[MGGAC] Sc3NiCu2 in P4/mmm, #123, lattice parameters set to Sc3NiZn2 values: theoretical bandgap = 0.00 eV